| formula | space group | case | functional | remark | result |
|---|---|---|---|---|---|
| Ca2Ga4SnGe | Cmmm | - | r2SCAN meta-GGA | - | density of states within about 0.4 eV of the Fermi level 0.403 states/eV per atom |
| NbS | P-6m2 | - | DFT-LDA | - | density of states within about 0.4 eV of the Fermi level 0.560 states/eV per atom |
| Ti₆AgAu | Pm3̄, #200 | superlattice with 1/1 periodicity | HSE06 hybrid DFT | - | density of states within about 0.4 eV of the Fermi level 0.671 states/eV per atom |
| BaIrS₂ | Cmcm, #63 | - | DFT (PBEsol) | - | density of states within about 0.4 eV of the Fermi level 0.455 states/eV per atom |
| Cu₁₀InPb | Pmmm, #47 | - | r2SCAN meta-GGA | - | density of states within about 0.4 eV of the Fermi level 0.272 states/eV per atom |
| ordered YAgSi₀.₅Ge₀.₅ | P6̄m2, #187 | superlattice with 1/1 periodicity | DFT-LDA | - | density of states within about 0.4 eV of the Fermi level 0.401 states/eV per atom |
| Ni₂Al₃ | I4/mmm, #139 | - | r2SCAN meta-GGA | - | density of states within about 0.4 eV of the Fermi level 0.266 states/eV per atom |
| BaNiPdGa | P2/m, #10 | superlattice with 1/1 periodicity | optPBE-vdW | - | density of states within about 0.4 eV of the Fermi level 0.566 states/eV per atom |
| Ti₂Sb | P6₃/mmc, #194 | - | r2SCAN meta-GGA | - | density of states within about 0.4 eV of the Fermi level 1.031 states/eV per atom |
| La₂CoNiCu₂Si₄ | P4mm, #99 | superlattice with 1/1 periodicity | r2SCAN meta-GGA | - | density of states within about 0.4 eV of the Fermi level 0.501 states/eV per atom |
| silver indium selenide | R3̄m, #166 | - | mTASK | doubtful: the average over energy may be far from the value at the Fermi level itself, and can even change the other way | density of states within about 0.4 eV of the Fermi level 0.246 states/eV per atom |
| TiTaBi | P4/nmm, #129 | - | rSCAN | doubtful: the average over energy may be far from the value at the Fermi level itself, and can even change the other way | density of states within about 0.4 eV of the Fermi level 0.637 states/eV per atom |
| VRuNiPt | Pmmm, #47 | - | r2SCAN meta-GGA | - | density of states within about 0.4 eV of the Fermi level 0.918 states/eV per atom |
| Nb6GeSb | Pm-3 | 1 + 1 superlattice | r2SCAN meta-GGA | - | density of states within about 0.4 eV of the Fermi level 0.952 states/eV per atom |
| 1T-niobium diselenide | - | - | rev-vdW-DF2 | - | density of states within about 0.4 eV of the Fermi level 0.534 states/eV per atom |
| Nb₂Cr₃Co | R3̄m, #166 | - | HSE06 hybrid DFT | doubtful: the cells may be in different spin or electronic states, so their differences needn't come from the stated change | density of states within about 0.4 eV of the Fermi level 0.792 states/eV per atom |
| YSi₃ | Cmcm, #63 | - | AM05 | - | density of states within about 0.4 eV of the Fermi level 0.348 states/eV per atom |
| ordered Ta₀.₅Nb₀.₅Al₃ | P4/nmm, #129 | superlattice with 2/2 periodicity | HSE06 hybrid DFT | - | density of states within about 0.4 eV of the Fermi level 0.110 states/eV per atom; shear modulus (Hill average) 116.1 GPa; Young's modulus (Hill average) 272.6 GPa; Poisson's ratio (Hill average) 0.174; longitudinal speed of sound in a polycrystal 7.146 km/s; transverse speed of sound in a polycrystal 4.490 km/s |
| ordered TiMoGe₀.₅Si₀.₅ | P4mm, #99 | - | HSE06 hybrid DFT | - | density of states within about 0.4 eV of the Fermi level 0.555 states/eV per atom |
| ordered Mo₀.₅W₀.₅N | P6̄m2, #187 | superlattice with 3/3 periodicity | MGGAC | - | density of states within about 0.4 eV of the Fermi level 0.567 states/eV per atom |
| Cd₂Ti₄SiC | P2/c, #13 | superlattice with 2/2 periodicity | r2SCAN meta-GGA | - | density of states within about 0.4 eV of the Fermi level 0.608 states/eV per atom |
| Pt₂CuIn | I4/mmm, #139 | - | r2SCAN meta-GGA | - | density of states within about 0.4 eV of the Fermi level 0.272 states/eV per atom |
| L10 TaIr | - | - | TPSS | - | density of states within about 0.4 eV of the Fermi level 0.743 states/eV per atom |
| ordered Mn₂FeAl₀.₅Ga₀.₅ | Pmmm, #47 | superlattice with 2/2 periodicity | vdW-DF | - | density of states within about 0.4 eV of the Fermi level 0.873 states/eV per atom; spin polarisation near the Fermi level 10.34 %; largest spin moment on one atom 1.936 μB |
| Ta₂S | P4/nmm, #129 | - | GAM | - | density of states within about 0.4 eV of the Fermi level 0.519 states/eV per atom |
| TaNiPt | C2/m, #12 | superlattice with 2/2 periodicity | vdW-DF3-opt2 | - | density of states within about 0.4 eV of the Fermi level 0.481 states/eV per atom |
| MnSnNi6 | P4/mmm | 1 + 1 superlattice | r2SCAN+rVV10 | - | density of states within about 0.4 eV of the Fermi level 0.625 states/eV per atom; spin polarisation near the Fermi level -31.25 %; largest spin moment on one atom 3.620 μB |
| rutile niobium dioxide | - | - | vdW-DF3-opt1 | - | density of states within about 0.4 eV of the Fermi level 0.475 states/eV per atom |
| MgMnSe2 | P4/nmm | 2 + 2 superlattice | DFT (PBEsol) | not the ground state | density of states within about 0.4 eV of the Fermi level 0.219 states/eV per atom; spin polarisation near the Fermi level -18.85 %; largest spin moment on one atom 4.375 μB |
| ScCo2AlGa | Cmmm | 1 + 1 superlattice | DFT (PBEsol) | - | density of states within about 0.4 eV of the Fermi level 0.789 states/eV per atom |
| ordered Ag₂In₀.₅Ga₀.₅ | Amm2, #38 | superlattice with 1/1 periodicity | DFT (PBEsol) | - | density of states within about 0.4 eV of the Fermi level 0.278 states/eV per atom; highest zone-centre vibration of the computed cell 175.2 cm⁻¹ |
| ordered HfTiTe₁.₅Se₁.₅ | Pm, #6 | superlattice with 1/1 periodicity | r2SCAN meta-GGA | - | density of states within about 0.4 eV of the Fermi level 0.599 states/eV per atom |